DFT results

La2PN in P4/mmm
functional: PET-OMAD-S (machine-learned potential)
enthalpy of mixing ΔH_mix from the Fm3̄m end members LaN and LaP: 190.2 meV per atom